At the GGA-PBE level, InBP2 [R3m] (with -1% equibiaxial strain parallel to (0001) in the ordered crystal's frame) shows a DOS within ~0.4 eV of EF of 0.108 states/eV per atom. According to rev-vdW-DF2, a neutral vacancy on the platinum sublattice (next to 1 S, 3 Se and 2 Te) in Pt3TeSSe4 [Cm] (27-atom simulation cell) (remark: doubtful: the cell, or its vacuum, may be too small for this result) has a DOS within ~0.4 eV of EF of 0.276 states/eV per atom. According to MS2, Fe substituting for Ni (next to 1 Ge, 6 Ni and 6 Si) in Ni4GeSi3 [R3] (12.5% Fe) has a DOS within ~0.4 eV of EF of 0.341 states/eV per atom. According to GGA-PBEsol, a neutral vacancy on the antimony sublattice in anti-Th3P4-type La4Sb3 (28-atom simulation cell) has a DOS within ~0.4 eV of EF of 1.003 states/eV per atom. According to PBE+D3(BJ), TaSn3Se8 [P2/m] has a DOS within ~0.4 eV of EF of 0.240 states/eV per atom. At the DFT-LDA level, PtNi2Cu2Al5 [P3m1] shows a DOS within ~0.4 eV of EF of 0.313 states/eV per atom. According to GGA-PBE, a neutral aluminum-on-ruthenium antisite in RuRhAgAl [F-43m] (32-atom simulation cell) has a DOS within ~0.4 eV of EF of 0.970 states/eV per atom. At the GGA-PBEsol level, a substitutional carbon impurity at the boron site in dicobalt boride [I4/mcm] (C doping level: 12.5%) shows a DOS within ~0.4 eV of EF of 1.049 states/eV per atom, a DOS spin polarization near EF of -50.20 %, a net spin magnetic moment per cell of 15.95 Bohr magnetons and a maximum spin magnetic moment on a single atom of 1.073 Bohr magnetons. At the GGA-PBEsol level, Cu substituting for Ni in LiNiGa2 [Fm-3m] (1 in 8) shows a DOS within ~0.4 eV of EF of 0.255 states/eV per atom. According to BLYP, a neutral C vacancy in Si3C [P-4m2] (32-atom cell) has a DOS within ~0.4 eV of EF of 0.188 states/eV per atom. At the vdW-DF-cx level, In substituting for Ge (next to 5 Ge and 5 W) in WGeSi [Amm2] (1 in 8) shows a DOS within ~0.4 eV of EF of 0.235 states/eV per atom. According to rVV10, a substitutional silver impurity at the magnesium site in MgRuSn4 [I4/mcm] (1-in-4 replacement) has a DOS within ~0.4 eV of EF of 0.245 states/eV per atom.